Si (silicon), substitutional Ir
functional: HSE06
remark: unreliable, as a larger cell changes the relaxation energy greatly
⟨ħω⟩ (e⁻ capture, initial q = +1): 36 meV